Simulation summary

1. Ni₃GaTe₂, atomically thin sheet, bilayer, parallel stacking, Te over Te: HSE06+D3(BJ) density of states N(E) averaged over approximately E_F ± 0.2 eV 0.404 states/eV per atom
2. Mn2SSe2, sheet, two layers, parallel, Se over S: DFT-LDA density of states N(E) averaged over approximately E_F ± 0.2 eV 0.808 states/eV per atom, spin polarization P close to the Fermi level 14.09 %, largest local magnetic moment (spin contribution) 2.994 Bohr magnetons, adhesion energy between the two layers 0.373 J/m^2
3. Ni₂AsSe₂, atomically thin sheet, 180°-twisted bilayer, Se-on-Se stacking: rev-vdW-DF2 density of states N(E) averaged over approximately E_F ± 0.2 eV 0.576 states/eV per atom, adhesion energy between the two layers 0.322 J/m^2
4. Ni₂SnTe₂, atomically thin sheet, bilayer, parallel stacking, Te over Te: HSE06+D3(BJ) density of states N(E) averaged over approximately E_F ± 0.2 eV 0.415 states/eV per atom
5. Mn₂Ga₂Se₅, atomically thin sheet, two stacked monolayers, same orientation, selenium above deeper-lying selenium: r2SCAN+rVV10 density of states N(E) averaged over approximately E_F ± 0.2 eV 0.057 states/eV per atom, largest local magnetic moment (spin contribution) 4.525 Bohr magnetons, adhesion energy between the two layers 0.261 J/m^2
6. MnSeTe, atomically thin sheet, 180°-twisted bilayer, Se-on-Se stacking: rVV10 density of states N(E) averaged over approximately E_F ± 0.2 eV 0.532 states/eV per atom, spin polarization P close to the Fermi level 3.01 %, largest local magnetic moment (spin contribution) 3.011 Bohr magnetons, adhesion energy between the two layers 0.427 J/m^2
7. Ti₂PSe₂, atomically thin sheet: rVV10 density of states N(E) averaged over approximately E_F ± 0.2 eV 0.425 states/eV per atom
8. Co2AsTe2, sheet, two layers, parallel, Te over Te: HISS+SOC density of states N(E) averaged over approximately E_F ± 0.2 eV 0.149 states/eV per atom
9. SnAsSe₃, atomically thin sheet, two stacked monolayers, same orientation, selenium above deeper-lying selenium: r2SCAN meta-GGA density of states N(E) averaged over approximately E_F ± 0.2 eV 0.496 states/eV per atom
10. NiTe, sheet: vdW-DF2 density of states N(E) averaged over approximately E_F ± 0.2 eV 1.100 states/eV per atom
11. NbSeTe, atomically thin sheet, 2L, θ = 180°, Se-over-hollow registry: r2SCAN+D3(BJ) density of states N(E) averaged over approximately E_F ± 0.2 eV 0.970 states/eV per atom, adhesion energy between the two layers 0.457 J/m^2
12. PbSnSe₂, atomically thin sheet, bilayer, 180° twist, Pb on top of Sn: DFT-LDA density of states N(E) averaged over approximately E_F ± 0.2 eV 0.301 states/eV per atom